DFT results

- CuAu-I ordered GaInAs<sub>2</sub>, In vacancy next to Si substituting for Ga, In and Ga in alternate (001) planes (the real alloy is mostly random), charge 0, C1 symmetry, local vibrational mode: the 2nd highest of 3: PBEsol at r2SCAN's lattice harmonic vibrational frequency (64-site supercell, single k-point) 336 cm⁻¹
- monoclinic ZrO2 [P21/c], vanadium (V, which isn't a vacancy) on Zr's site, charge +2, spin 1/2, about C1 symmetry, nucleus: O with 3 Zr at 2.15 to 2.22 Å and 1 O at 2.42 Å, with the most spin: r2SCAN on HSE06 geometries (remark: a lower, rearranged state exists) C<sub>Q</sub>(¹⁷O) -11.1 MHz, Voronoi spin population of the atom 0.696 electrons
- gas-phase abstraction pathway from MoBr<sub>4</sub> + SiCl<sub>3</sub> to MoBr<sub>3</sub> + SiBrCl<sub>3</sub>: transition-state theory with Eckart tunneling on ωB97M-V//ωB97X-D3(BJ) (remark: not checked against measurements; overstated, as the saddle lies below the reactants) log10(k<sub>∞</sub>/k<sub>coll</sub>) at 100 °C -1.7, log10(k<sub>∞</sub>/k<sub>coll</sub>) at 200 °C -2.6, log10(k<sub>∞</sub>/k<sub>coll</sub>) at 300 °C -3.2, log10(k<sub>∞</sub>/k<sub>coll</sub>) at 400 °C -3.6
- La-doped polar orthorhombic Hf<sub>0.25</sub>Zr<sub>0.75</sub>O<sub>2</sub> (Pca2₁) with La on 6.25% of cation sites and charge-compensating vacancies on 1.56% of O sites, fully relaxed Zr<sub>23</sub>Hf<sub>7</sub>La<sub>2</sub>O<sub>63</sub> supercell, one special quasi-random structure: r2SCAN+rVV10 (remark: not checked against measurements) polycrystalline bulk modulus in the Hill approximation 199 GPa, G<sub>VRH</sub> 99 GPa
- bare θ-TaN(0001), ending in Ta, ordered monolayer of the amine C4H11N (R-NH2 → RNH2*, R = butyl): r2SCAN+rVV10 on rev-vdW-DF2 geometries (remark: not checked against measurements; the uncoated surface has a lower, rebuilt form; a small difference, which magnifies errors) ΔE per added molecule (3.84 → 4.48 molecules/nm², ΔE < 0 favorable) -1.1 eV, ΔE per added molecule (4.48 → 5.38 molecules/nm², ΔE < 0 favorable) -1.0 eV
- amorphous indium gallium zinc oxide with an atomic ratio of In:Ga:Zn = 5:1:3, In atom (bonded to 5 O; 3.41 Å from the defect) at an O vacancy holding two H (charge 0; as two H on metals; the missing O was bonded to 2 In, 1 Ga and 1 Zn; nearest metals Zn at 2.1 Å, Ga at 2.1 Å, In at 2.2 Å, In at 2.3 Å and In at 3.4 Å): r2SCAN (remark: such values missed their lab check, which had only other elements; a learned potential made the glass) ¹¹⁵In nuclear quadrupole coupling constant (C_Q) 175 MHz, quadrupolar asymmetry 0.81
- beta-Ga<sub>2</sub>O<sub>3</sub> [C2/m], Ag substituting for Ga, -1 charge state, spin-1/2, at the Ga site with 6 O neighbors at an average distance of 2.00 Å, near-C1 symmetry: PBEsol on HSE06 geometries sum of Ag atomic spin populations 0.47 electrons, sum of Ga atomic spin populations 0.01 electrons, sum of O atomic spin populations 0.51 electrons
- MnP-type NiSi (011) twin boundary with Ru in place of Si, solute concentration per unit boundary area: 1.51 nm⁻²: r2SCAN (remark: not checked against measurements) minimum E<sub>seg</sub> with respect to an equivalent bulk NiSi site (negative if bound) -0.20 eV